Computed values

Compound, Case, Method, Electron affinity [eV]
K2NaGaAs2, "(010) slab, slab thickness of about 7 Å", HISS, 1.07